[harmonic transition-state theory on r2SCAN+rVV10//rev-vdW-DF2] surface reaction SiClI3* → SiClI2* + I* on the Si-terminated MnP-type RhSi(011) surface (axes b < a < c) (remark: the same calculation in rev-vdW-DF2 missed its lab check on barriers; a reactant or product has no intact minimum; further bonds break past the saddle): log10(kf/s⁻¹) at 200 °C = 11.9, log10(kf/s⁻¹) at 300 °C = 12.0, log10(kf/s⁻¹) at 400 °C = 12.1, log10 of the reaction probability per incident gas molecule at 300 °C = 0.0
[harmonic transition-state theory on RPBE//rev-vdW-DF2] N2H4 + F → NH2NH + HF reaction with all species adsorbed on Rh(111) (remark: a lower minimum lies just before the saddle): log₁₀(k1/s⁻¹), forward step, per site with θ = 1 for each adsorbed reactant, T = 200 °C = 13.0, log₁₀(k1/s⁻¹), forward step, per site with θ = 1 for each adsorbed reactant, T = 300 °C = 13.1, log₁₀(k1/s⁻¹), forward step, per site with θ = 1 for each adsorbed reactant, T = 400 °C = 13.1
[harmonic transition-state theory on RPBE//rev-vdW-DF2] reaction cyclo[CH2CH2CH2CHCH]* → cyclo[CH2CH2CHCHCH]* + H* on Mo/Si-terminated tetragonal MoSi2(110) (remark: the reactant is unbound in this method, so this means little): log10(kf/s⁻¹) at 200 °C = 6.3, log10(kf/s⁻¹) at 300 °C = 7.5, log10(kf/s⁻¹) at 400 °C = 8.3
[harmonic transition-state theory on rev-vdW-DF2] the reaction Ru(CH2CHCHCH2)(PhEt)* → Ru(CH2CHCHCH)(PhEt)* + H* on Ru(0001), PhEt: ethylbenzene (remark: this method missed its lab check on barriers): log10(kf/s⁻¹) at 200 °C = 9.6, log10(kf/s⁻¹) at 300 °C = 10.1, log10(kf/s⁻¹) at 400 °C = 10.5, log10(k_rev/s⁻¹) at 300 °C, per site at unit coverages = 1.7, log10 of the reaction probability per incident gas molecule at 300 °C = 0.0
[harmonic transition-state theory on rev-vdW-DF2] reaction Ti(N(CH3)2)2(NH)Cl2* → Ti(N(CH3)2)2(HCl)NCl* on N/Ti-terminated TiN(100) (remark: this method missed its lab check on barriers): log10(kf/s⁻¹) at 200 °C = -5.1, log10(kf/s⁻¹) at 300 °C = -1.8, log10(kf/s⁻¹) at 400 °C = 0.5, log₁₀ of the backward rate constant kb (s⁻¹) at 300 °C = 11.9
[harmonic transition-state theory on optB88-vdW//rev-vdW-DF2] reaction Mo(NH2)(Cp)* → MoCp(NH)* + H* on Mo/N-terminated β-Mo2N(001) (remark: the same calculation in rev-vdW-DF2 missed its lab check on barriers): log10(kf/s⁻¹) at 200 °C = 4.1, log10(kf/s⁻¹) at 300 °C = 5.6, log10(kf/s⁻¹) at 400 °C = 6.8, log10(k_rev/s⁻¹) at 300 °C, per site at unit coverages = 0.9
[harmonic transition-state theory on optB88-vdW//rev-vdW-DF2] step in which adsorbed AlH(CH3)2 and adsorbed TiF4 react to give adsorbed AlH(CH3)2F and adsorbed TiF3 on Al-terminated Al3Ti(110) (remark: the same calculation in rev-vdW-DF2 missed its lab check on barriers): log₁₀(k1/s⁻¹), forward step, per site with θ = 1 for each adsorbed reactant, T = 200 °C = 6.0, log₁₀(k1/s⁻¹), forward step, per site with θ = 1 for each adsorbed reactant, T = 300 °C = 7.3, log₁₀(k1/s⁻¹), forward step, per site with θ = 1 for each adsorbed reactant, T = 400 °C = 8.3, log10(k_rev/s⁻¹) at 300 °C, per site at unit coverages = 9.2
[harmonic transition-state theory on r2SCAN+rVV10//rev-vdW-DF2] reaction CoH(tmeda)Cl* + H* → Co(tmeda)Cl* + H2* on Al/Co-terminated CoAl(110), tmeda: tetramethylethylenediamine (remark: the same calculation in rev-vdW-DF2 missed its lab check on barriers; the energy of spin polarization is rev-vdW-DF2's; the program warned about an electronic state; may be too high, as its change with spin is borrowed; the slab's lower magnetic state isn't used): log₁₀(k1/s⁻¹), forward step, per site with θ = 1 for each adsorbed reactant, T = 200 °C = -7.9, log₁₀(k1/s⁻¹), forward step, per site with θ = 1 for each adsorbed reactant, T = 300 °C = -4.1, log₁₀(k1/s⁻¹), forward step, per site with θ = 1 for each adsorbed reactant, T = 400 °C = -1.4
[harmonic transition-state theory on optB88-vdW//rev-vdW-DF2] surface reaction CH3N(CH)CH2_ads → CH3N(CH)CH_ads + H_ads on single-crystal Ir(111) (remark: the same calculation in rev-vdW-DF2 missed its lab check on barriers): log10(kf/s⁻¹) at 200 °C = 8.7, log10(kf/s⁻¹) at 300 °C = 9.7, log10(kf/s⁻¹) at 400 °C = 10.3, log10(k_rev/s⁻¹) at 300 °C, per site at unit coverages = 6.5
[harmonic transition-state theory on optB88-vdW//rev-vdW-DF2] decomposition of adsorbed Al(CH2CHCH2)Cl2 to adsorbed AlCl2 and adsorbed CH2CHCH2 on Al/Rh-terminated RhAl(110) (remark: the same calculation in rev-vdW-DF2 missed its lab check on barriers): log10(kf/s⁻¹) at 200 °C = 9.5, log10(kf/s⁻¹) at 300 °C = 10.1, log10(kf/s⁻¹) at 400 °C = 10.5, log10(k_rev/s⁻¹) at 300 °C, per site at unit coverages = 6.8, log10 of the reaction probability per incident gas molecule at 300 °C = 0.0
[harmonic transition-state theory on RPBE//rev-vdW-DF2] scission of surface-bound CHCCH into surface-bound CHC and CH on W(110): log10(kf/s⁻¹) at 200 °C = 9.5, log10(kf/s⁻¹) at 300 °C = 10.2, log10(kf/s⁻¹) at 400 °C = 10.6, log10(k_rev/s⁻¹) at 300 °C, per site at unit coverages = -1.0
[harmonic transition-state theory on RPBE//rev-vdW-DF2] CH3CCHCCH3(a) → CH3CCHCCH2(a) + H(a) on the Al-terminated (001) face of θ-CuAl2: log10(kf/s⁻¹) at 200 °C = 1.0, log10(kf/s⁻¹) at 300 °C = 3.0, log10(kf/s⁻¹) at 400 °C = 4.5, log10(k_rev/s⁻¹) at 300 °C, per site at unit coverages = 2.9
[harmonic transition-state theory on optB88-vdW//rev-vdW-DF2] SiCl2N(CH3)2(a) → SiClN(CH3)2(a) + Cl(a) on the (110) face of CsCl-prototype RuSi terminated by both Ru and Si (remark: the same calculation in rev-vdW-DF2 missed its lab check on barriers): log10(kf/s⁻¹) at 200 °C = 7.7, log10(kf/s⁻¹) at 300 °C = 8.7, log10(kf/s⁻¹) at 400 °C = 9.4, log10(k_rev/s⁻¹) at 300 °C, per site at unit coverages = 9.9
[harmonic transition-state theory on rev-vdW-DF2] the reaction cyclo[C(CH2CH3)(SiCl2)CHCHCHCH]* → (EtCp)* + SiCl2* on Ni/Si-terminated NiSi(111) (remark: this method missed its lab check on barriers; a lower path, on which other bonds change too, may exist; a much lower path may exist): log10(kf/s⁻¹) at 200 °C = -3.7, log10(kf/s⁻¹) at 300 °C = -0.6, log10(kf/s⁻¹) at 400 °C = 1.5, log10(k_rev/s⁻¹) at 300 °C, per site at unit coverages = -6.2
[harmonic transition-state theory on rev-vdW-DF2] CH2CH* → CH2* + CH* step on the Si-terminated ZrSi2(021) slab (bulk axes ordered c < a < b) (remark: this method missed its lab check on barriers): log10(kf/s⁻¹) at 200 °C = 3.8, log10(kf/s⁻¹) at 300 °C = 5.4, log10(kf/s⁻¹) at 400 °C = 6.5, log10(k_rev/s⁻¹) at 300 °C, per site at unit coverages = 3.1
[harmonic transition-state theory on optB88-vdW//rev-vdW-DF2] the reaction BH2OC(CH3)(CHC(CH3)(O))* → BHOC(CH3)(CHC(CH3)(O))* + H* on Co(0001) (remark: the same calculation in rev-vdW-DF2 missed its lab check on barriers): log10(kf/s⁻¹) at 200 °C = 12.1, log10(kf/s⁻¹) at 300 °C = 12.4, log10(kf/s⁻¹) at 400 °C = 12.6, log10(k_rev/s⁻¹) at 300 °C, per site at unit coverages = 9.7, log10 of the reaction probability per incident gas molecule at 300 °C = 0.0
[harmonic transition-state theory on r2SCAN+rVV10//rev-vdW-DF2] TiBr4* → TiBr3* + Br* on the Si-terminated C54-TiSi2(111) surface (remark: the same calculation in rev-vdW-DF2 missed its lab check on barriers): log10(kf/s⁻¹) at 200 °C = 9.6, log10(kf/s⁻¹) at 300 °C = 10.1, log10(kf/s⁻¹) at 400 °C = 10.5, log10(k_rev/s⁻¹) at 300 °C, per site at unit coverages = 7.8, log10 of the reaction probability per incident gas molecule at 300 °C = 0.0
[harmonic transition-state theory on RPBE//rev-vdW-DF2] cleavage of Ir(CH2CHCH2)(CO)3* into Ir(CO)3* and CH2CHCH2* on IrSi(011) terminated by Si (axis convention b < a < c): log10(kf/s⁻¹) at 200 °C = 12.9, log10(kf/s⁻¹) at 300 °C = 13.0, log10(kf/s⁻¹) at 400 °C = 13.1, log10(k_rev/s⁻¹) at 300 °C, per site at unit coverages = 3.3, log10 of the reaction probability per incident gas molecule at 300 °C = 0.0
[harmonic transition-state theory on rev-vdW-DF2] surface reaction CH2NC_ads → CH2_ads + CN_ads at the Al/Ir-terminated (110) surface of IrAl (remark: this method missed its lab check on barriers): log10(kf/s⁻¹) at 200 °C = 8.9, log10(kf/s⁻¹) at 300 °C = 9.7, log10(kf/s⁻¹) at 400 °C = 10.2, log10(k_rev/s⁻¹) at 300 °C, per site at unit coverages = 9.6
[harmonic transition-state theory on r2SCAN+rVV10//rev-vdW-DF2] the reaction C6H6* → CHCHCHCHCHCH* on Ni(111) (remark: the same calculation in rev-vdW-DF2 missed its lab check on barriers): log10(kf/s⁻¹) at 200 °C = 2.2, log10(kf/s⁻¹) at 300 °C = 4.1, log10(kf/s⁻¹) at 400 °C = 5.4, log₁₀ of the backward rate constant kb (s⁻¹) at 300 °C = 9.8, log10 of the reaction probability per incident gas molecule at 300 °C = 0.0
[harmonic transition-state theory on r2SCAN+rVV10//rev-vdW-DF2] cyclo[C(CCH)CCHCHCHCH]* fragmentation to cyclo[C(C)CCHCHCHCH]* + CH* on the (110) surface of molybdenum (remark: the same calculation in rev-vdW-DF2 missed its lab check on barriers): log10(kf/s⁻¹) at 200 °C = 1.3, log10(kf/s⁻¹) at 300 °C = 3.4, log10(kf/s⁻¹) at 400 °C = 4.8, log10(k_rev/s⁻¹) at 300 °C, per site at unit coverages = 1.7
[harmonic transition-state theory on optB88-vdW//rev-vdW-DF2] the reaction SiHOCH(CH2N(CH3)2)(CH3)* → dmap* + SiH* on Ni-terminated δ-Ni2Si(100) (axes b < a < c), dmap: 1-dimethylamino-2-propoxide (remark: the same calculation in rev-vdW-DF2 missed its lab check on barriers): log10(kf/s⁻¹) at 200 °C = 1.6, log10(kf/s⁻¹) at 300 °C = 3.5, log10(kf/s⁻¹) at 400 °C = 4.8, log10(k_rev/s⁻¹) at 300 °C, per site at unit coverages = 6.1
[harmonic transition-state theory on rev-vdW-DF2] AlH3Br(ads) → AlH3(ads) + Br(ads) on Al-terminated γ-TiAl(110) (remark: this method missed its lab check on barriers; a bond is so stretched that an adsorbate may be little more than its pieces): log10(kf/s⁻¹) at 200 °C = 6.8, log10(kf/s⁻¹) at 300 °C = 7.9, log10(kf/s⁻¹) at 400 °C = 8.7
[harmonic transition-state theory on RPBE//rev-vdW-DF2] SiHBr(a) → SiBr(a) + H(a) on the Si-terminated (10-12) face of TaSi2 (remark: the surface itself rearranges): log10(kf/s⁻¹) at 200 °C = 13.0, log10(kf/s⁻¹) at 300 °C = 13.0, log10(kf/s⁻¹) at 400 °C = 13.1